Crystal	System	Theory	Remark	Atom-to-atom spread (1σ) of the initial-state Ga 1s shift [eV]	min. Ga 1s ΔE_B (initial state, vs. mean) [eV]	Maximum initial-state Ga 1s binding-energy shift relative to the mean over these atoms [eV]
amorphous gallium-zinc oxide (2:1 Ga:Zn)	48 Ga atoms, defect-free, melt-quenched sample 8	r2SCAN	not checked against measurements; a learned potential made the glass	0.24	-0.66	0.77
amorphous indium-gallium oxide (3:1 In:Ga)	18 Ga atoms, defect-free, melt-quenched sample 6	r2SCAN	not checked against measurements; a learned potential made the glass	0.20	-0.52	0.31